- LuIO7S in #2: r2SCAN+rVV10 atomic volume 14 Å³/atom